tetragonal Sc2MgNb [P4/mmm, no. 123] by r²SCAN => heat of formation 0.06 eV per atom
orthorhombic Ba4Au3Sn [Pmm2, no. 25] by r²SCAN => heat of formation -0.75 eV per atom
tetragonal PrFe2Si2 [I4/mmm, no. 139] by r²SCAN => heat of formation -0.50 eV per atom
Mn2Pd9Al [P4/mmm] by r²SCAN => heat of formation -0.44 eV per atom
FeP3O9 [P-1] by r2SCAN+U => heat of formation -2.24 eV per atom
rhombohedral FrAcS2 [R-3m, no. 166] by r2SCAN+rVV10 => heat of formation -2.15 eV per atom
tetragonal CH2N4O [P41212, no. 92] by r2SCAN+rVV10 => heat of formation -0.17 eV per atom
monoclinic Sr2YIrO6 [P21/c, no. 14] by r²SCAN => heat of formation -2.60 eV per atom
monoclinic La6ON5 [C2/m, no. 12] by r²SCAN => heat of formation -1.83 eV per atom
tetragonal Mo3NiRh4 [I4/mmm, no. 139] by r²SCAN => heat of formation -0.16 eV per atom
monoclinic CuInF6 [C2/m, no. 12] by r2SCAN+rVV10 => heat of formation -2.20 eV per atom
tetragonal La2Ni4GeP3 [P4mm, no. 99] by r²SCAN => heat of formation -0.98 eV per atom
orthorhombic CuInHfTe2S [Cmcm, no. 63] by r²SCAN => heat of formation -0.74 eV per atom
cubic CeCr2Al20 [Fd-3m, no. 227] by r²SCAN => heat of formation -0.17 eV per atom
orthorhombic CaPtZnGa2 [Imm2, no. 44] by r²SCAN => heat of formation -0.66 eV per atom
Ba4NiRe2O12 [R-3m] by r2SCAN+U => heat of formation -2.56 eV per atom